First-principles data

gaseous IrCl3(NH2) (name: amidotrichloroiridium) was studied in ωB97X-D3(BJ), where its shortest Ir–Cl bond length (central atom to ligand) equals 2.205 Å, its longest Ir–Cl distance from the central atom to a ligand equals 2.250 Å, its Ir-N internuclear distance equals 1.834 Å, its smallest Cl–Ir–Cl valence angle equals 95 deg, its θ_max(Cl–Ir–Cl) equals 161 deg and its smallest Cl–Ir–N bond angle equals 90 deg.

gaseous IrCl3⁻ (doublet, anion of: iridium trichloride) was studied in ωB97X-D3(BJ) (remark: a ground state's spin is unsure), where its shortest Ir–Cl bond length (central atom to ligand) equals 2.247 Å, its longest Ir–Cl distance from the central atom to a ligand equals 2.275 Å, its smallest Cl–Ir–Cl valence angle equals 95 deg and its θ_max(Cl–Ir–Cl) equals 169 deg.

Within ωB97X-D3(BJ), gaseous IrCl2(OH)⁻ (doublet, anion of: dichloro(hydroxo)iridium) is found to have a shortest Ir–Cl bond length (central atom to ligand) of 2.260 Å, a longest Ir–Cl distance from the central atom to a ligand of 2.306 Å, an Ir-O internuclear distance of 1.923 Å, a Cl–Ir–Cl valence angle of 106 deg, a smallest Cl–Ir–O bond angle of 87 deg and a maximum Cl–Ir–O valence angle of 166 deg.

gaseous IrCl3(NH2)⁺ (singlet, cation of: amidotrichloroiridium) was studied in ωB97X-D3(BJ), where its shortest Ir–Cl bond length (central atom to ligand) equals 2.154 Å, its longest Ir–Cl distance from the central atom to a ligand equals 2.212 Å, its Ir-N internuclear distance equals 1.798 Å, its smallest Cl–Ir–Cl valence angle equals 97 deg, its θ_max(Cl–Ir–Cl) equals 123 deg and its smallest Cl–Ir–N bond angle equals 91 deg.